Simulation summary

DFT-PBE run on LuTaO₄ [P4/nbm] finished: net magnetic moment μ = 0.0 μ_B/atom
r2SCAN+U run on V₃F₈ [R-3] finished: net magnetic moment μ = 0.6 μ_B/atom